{"compound": "P21/c monoclinic phase of ZrO2 with Al dopants on 12.5% of cation sites and W co-dopants on 6.25%", "system": "fully relaxed Zr26Al4W2O64 supercell, one special quasi-random structure", "method": "r2SCAN+rVV10", "remark": "not checked against measurements", "average high-frequency dielectric constant ε∞": 4.80}
{"compound": "titanium monosilicide (TiSi)", "space_group": "Pnma", "system": "(0 1 1) facet, outer planes as cut: Si2/Ti2/Ti2/Si2 at depths of 0.0/0.8/1.5/2.3 Å, axes: 6.5 × 3.6 × 5.0 Å", "method": "rev-vdW-DF2", "remark": "not checked against measurements", "workfunction [eV]": 4.70}
{"compound": "N adatom on bcc Mo(211), one per surface cell", "system": "surface area per cell: 146 Å²", "method": "DFT-r2SCAN", "mean length of the Mo–N bonds joining the added atoms to the substrate [Å]": 1.98}
{"compound": "tetragonal (P42/nmc) HfO2 with Ce on 12.5% of the cation sites", "system": "clamped to the polar phase's (111) plane at -2% biaxial strain, in its own lowest orientation, one quasi-random Hf28Ce4O64 cell", "method": "DFT-r2SCAN", "remark": "not checked against measurements; the tetragonal cell is distorted, and is tetragonal only on average", "short lattice constant of the pseudocubic cell [Å]": 5.147, "intermediate pseudocubic lattice parameter [Å]": 5.155, "longest cell edge in the pseudocubic setting [Å]": 5.295}
{"compound": "amorphous In-Zn oxide (In:Zn = 5:1)", "system": "O atom (bonded to 3 In and 1 Zn; 2.99 Å from the defect) at an O vacancy holding two H (charge +2; as one H on metal and a hydroxyl; the missing O was bonded to 4 In and 1 Zn; nearest metals Zn at 2.0 Å, In at 2.3 Å, In at 2.6 Å, In at 2.7 Å and In at 2.8 Å)", "method": "DFT-r2SCAN", "remark": "such values missed their lab check; a learned potential made the glass; the sign means little, as η is near 1", "¹⁷O NMR quadrupolar coupling parameter C_Q [MHz]": -1.89, "electric-field-gradient (EFG) asymmetry η": 0.99}
{"compound": "gas-phase ion-pair formation e⁻ + BCl(OMe) → B(OMe)⁺ + Cl⁻ + e⁻", "method": "r2SCAN-D4//ωB97X-D3(BJ)", "remark": "not checked against measurements", "thermodynamic threshold energy at 0 K [eV]": 8.64}
{"compound": "three-coordinated Si dangling-bond site (all three neighbours O) near the interface of SiO2 on a Si(001) substrate, interface model 3", "system": "3.6 Å into the amorphous SiO2 from interface 2, total charge 0, reaction: Si• + HF → Si-F + H", "method": "r2SCAN+rVV10", "remark": "one path at one site in one model; the released atom ends up bonded, not free; not checked against measurements", "forward activation energy [eV]": 1.01}
{"compound": "gaseous ZrCl3(NMe2)", "system": "name: trichloro(dimethylamido)zirconium", "method": "ωB97M-V//ωB97X-D3(BJ)", "remark": "a structure keeps a stray imaginary mode", "cation energy change on optimisation from the neutral molecule's geometry [eV]": -0.62}
{"compound": "non-crystalline HfO2 with 6.7 OH groups per square nanometre and Ru(EtCp) grafted onto O by reaction of 1,1′-diethylruthenocene with a surface O-H group (EtCpH eliminated)", "system": "reaction Ru(EtCp)* + H2 → RuH(EtCp)* + H* (with that H on an atom that held the fragment), 10 Pa gas pressure, 1.19 nm² cell", "method": "transition-state theory on ωB97M-V//r2SCAN+rVV10", "remark": "not checked against measurements; one patch of a glass that a learned potential made; the adsorbed molecule has a nearly broken bond; the product can fall back, so it assumes a further step that takes 1 s; the reference surface relaxed to a lower form; with estimated vibrations", "base-10 logarithm of the per-site net rate in s⁻¹ at 150 °C, assuming no competing reactions": -17.6, "base-10 logarithm of the per-site net rate in s⁻¹ at 250 °C, assuming no competing reactions": -16.2, "base-10 logarithm of the per-site net rate in s⁻¹ at 350 °C, assuming no competing reactions": -15.3, "base-10 logarithm of the per-site net rate in s⁻¹ at 450 °C, assuming no competing reactions": -14.7}
{"compound": "amorphous organosilicate dielectric (SiCOH) averaging 0.67 methyl groups per silicon atom (simulated as Si27C18O45H54)", "system": "reaction Si-O + NH3 → Si-NH2 + H-O of one molecule with one Si-O bond, before the molecule arrives, at one 1.63 Å bond selected for its low-energy transition state, attacked Si coordinated to 4 O, leaving O to 2 Si at 126° to that bond", "method": "r2SCAN+rVV10", "remark": "the glass is a bond-switching model", "net Bader charge of the silicon atom under attack [e]": 3.26, "atoms-in-molecules (AIM) net charge of the leaving oxygen [e]": -1.64}
{"compound": "gaseous CrBr⁺", "system": "quintet, cation of: chromium monobromide", "method": "ωB97X-D3(BJ)", "Cr Hirshfeld charge [e]": 1.07, "Br Hirshfeld charge [e]": -0.07, "Hirshfeld spin population on the Cr atom": 3.95, "Hirshfeld spin population on the Br atom": 0.05}
{"compound": "columnar-ordered Mg-substituted wurtzite ZnO (Mg on 25% of cation sites, filled columns parallel to the c axis)", "system": "no applied stress, Zn36Mg12O48 supercell, polarization reversed uniformly by way of the layered hexagonal phase", "method": "DFT (LDA)", "remark": "not checked against measurements", "switching barrier Eb [meV per formula unit]": 76.3, "energy of the switched state referenced to the as-built state, dopants staying on the same sites [meV per formula unit]": 0.0}
{"compound": "α-quartz SiO2", "space_group": "P3221", "system": "Hf migration by the interstitial mechanism, path: the lowest for long-range travel along one line, charge +4", "method": "DFT-HSE06", "remark": "depends on the cell's size; a rival form or path lies close; not checked against measurements", "activation volume for migration (positive when the barrier increases with pressure) [Å3]": 14.2, "dE_m/dε for in-plane biaxial strain, (001) plane (ε > 0 in tension) [meV/%]": -153, "lower limit over orientations of the slope of hopping barrier versus tensile strain, uniaxial loading along [100] [meV/%]": -100, "upper limit over orientations of the slope of hopping barrier versus tensile strain, uniaxial loading along [100] [meV/%]": -55}
{"compound": "bare TiN(100)", "system": "reaction Ru(dmbd)(CO)3 → Ru(dmbd)(CO)2* + CO* (Ru(dmbd)(CO)3 = tricarbonyl(2,3-dimethylbutadiene)ruthenium) at a full inhibitor layer of ethanol (bound by EtOH → C2H5O* + ½ H2; 6.7 per nm²), 1.78 nm² cell, gas at 10 Pa", "method": "transition-state theory on optB88-vdW//r2SCAN+rVV10", "remark": "not checked against measurements; an unconfirmed saddle; with estimated vibrations", "activation energy of the reaction from the adsorbed state, from the local Arrhenius slope at 250 °C [eV]": 1.91, "common logarithm of the forward reaction rate coefficient (per second, from the adsorbed state) at 250 °C": -6.6, "log10 kr (reverse reaction, kr in s⁻¹) at 250 °C": 7.2, "lg(rf / s⁻¹) per site, reverse reaction excluded, T = 250 °C": -16.3}
{"compound": "the gas-phase dissociative ionization e⁻ + Hthd → (CH3)3CCCHC(O)C(CH3)3⁺ + OH + 2 e⁻", "system": "parent molecule: 2,2,6,6-tetramethyl-3,5-heptanedione (enol)", "method": "B2GP-PLYP-D3(BJ)//ωB97X-D3(BJ)", "remark": "this method's mean absolute error is over its lab check's limit", "thermodynamic threshold energy at 0 K [eV]": 11.98}
{"compound": "amorphous In-Ga-O with In:Ga = 2:1", "system": "Ga atom (bonded to 5 O; to 4 O without the defect; 3.11 Å from the defect) at an O vacancy (charge +2; the missing O was bonded to 1 In and 2 Ga; nearest metals Ga at 2.3 Å, Ga at 2.4 Å, In at 2.4 Å, Ga at 3.1 Å and Ga at 3.1 Å)", "method": "LAK on r2SCAN geometries", "remark": "such values missed their lab check; a learned potential made the glass; the structure isn't a minimum in HSE06; includes a lasting rearrangement of the glass", "⁷¹Ga quadrupole coupling constant (C_Q) [MHz]": 12.5}